Calculated properties

PBE+D3(BJ) predicts that MgCdTe2 (space group P-4m2) (under uniaxial strain of +2.4% in the [001] direction) (remark: without LO-TO splitting) has a highest zone-center phonon frequency of 278 cm-1. GW (G₀W₀@PBE) gives InF3 (space group Pm-3m) a theoretical band gap of 7.05 eV. As measured, InF3 (R-3c) has a band gap of 8.2 eV. DFT-PBE predicts that MnFe2CoNi2 (space group P2/m) (under uniaxial strain of +0.8% in the [010] direction) has a longest distance from Co to its first shell of neighbours of 2.934 Å and a mean transverse strain of -0.300 %. HSE06@PBE gives a 2D sheet of WRe2S3Se3 (in-plane εxx = εyy = -1%) (remark: doubtful) an ionization energy of 4.76 eV. rev-vdW-DF2 gives NaLaZr2O6 (space group Pmma) (+2.4% (010) biaxial strain) a theoretical smallest direct gap of 3.518 eV. PET-OMat-S (machine-learned potential) predicts that Hg2SSe (space group P3m1) has a volume of 28.9 Å³/atom. DFT-PBEsol predicts that Re6IrPd (space group P-6m2) has a density of states within about 0.2 eV of the Fermi level of 0.482 states/eV per atom. PBE+U gives γ-HMnO2 (space group P21/c) (at 16 GPa) a net magnetic moment of 0.00 μB/atom. DFT-PBEsol gives CrTiSiN (space group R3m) (-2% (0001) biaxial strain) a theoretical band gap of 0.00 eV. DFT-PBE predicts that Al4AsSb3 (space group P-43m) has a theoretical smallest direct gap of 0.953 eV. DFT (LDA) gives Al5GaAs4Sb2 (space group P1) (-1% (100) biaxial strain) a theoretical smallest direct gap of 0.790 eV. DFT-PBE predicts that GeSiO4 (space group P-6m2) (at 8 GPa) has a mean electron effective mass of 0.55 m_e. DFT-PBEsol gives AgBi2S3Br (space group P21/m) (-2.4% uniaxial strain along [100]) a hole mass (harmonic mean over directions) of 0.479 m_e, an energy relative to the unstrained cell of 2.027 meV/atom and a uniaxial stress, positive in tension of -1.111 GPa. PBE0@PBE predicts that NaYF4 (space group R-3m) (under an applied pressure of 2.5 GPa) has a theoretical band gap of 10.19 eV. PBE+D3(BJ) gives AgInTe2 (space group P3m1) a density of states at the Fermi level of 0.154 states/eV per atom and a mean Fermi velocity of 2.297 10⁵ m/s. DFT-PBE predicts that Nb2Se5 (space group I4/mmm) has a volume of 40.4 Å³/atom. MACE-MPA-0 (machine-learned potential) predicts that CGeSi14 (space group P-42m) (remark: without LO-TO splitting) has a highest zone-center phonon frequency of 452 cm-1. DFT-PBE predicts that NbSi7C8 (space group P3m1) (remark: doubtful: it includes the strain energy of another functional's geometry) has a formation energy of -0.13 eV/atom. DFT-HSE06 gives a 2D sheet of Zn3CdBr8 a theoretical band gap of 4.73 eV. DFT-HSE06 predicts that a 2D sheet of BiVBr6 (uniaxial strain εxx = +2%, x ∥ shortest lattice vector) has a largest spin moment on one atom of 1.925 μB. DFT-PBEsol predicts that Zr4Al3C6 (space group P63/mmc) (+3% uniaxial strain along [0001]) has a volume of 12.4 Å³/atom. DFT-PBEsol gives SiO2 (space group Ima2) (+1.6% biaxial strain in the (001) plane) an energy relative to the unstrained cell of 2.539 meV/atom and a mean in-plane stress, positive in tension of 1.842 GPa. AM05 predicts that B2 LuAu (space group Pm-3m) has an elastic constant C44 of 55.70 GPa, a Poisson's ratio (Hill average) of 0.319, a longitudinal speed of sound in a polycrystal of 3.471 km/s, a transverse speed of sound in a polycrystal of 1.788 km/s and an elastic Debye temperature of 216.1 K. DFT (LDA) predicts that GeMo2SnTe6 (space group R3) (-1.5% biaxial strain in the (0001) plane) has a net magnetic moment of 0.00 μB/atom.